Calculated properties

[r2SCAN+rVV10] CuPrSrSe3 (Pnma, no. 62): mean Bader effective charge Q_B of Sr = 1.53 e, mean Bader effective charge Q_B of Pr = 1.86 e, mean Bader effective charge Q_B of Cu = 0.28 e, mean Bader effective charge Q_B of Se = -1.22 e
[DFT-r2SCAN] Sn4Cu2Sr3 (C2/m, no. 12): mean Bader effective charge Q_B of Sr = 1.41 e, mean Bader effective charge Q_B of Cu = -0.51 e, mean Bader effective charge Q_B of Sn = -0.80 e